DFT results

At the vdW-DF-cx level, BiSb3P4Te4 [P1] (remark: doubtful: it includes the strain energy of another functional's geometry) shows a formation energy from the elements of 0.14 eV per atom.
At the MS-B86bl level, ZrNi4Zn [F-43m] shows an atomic volume of 12.6 Å³ per atom.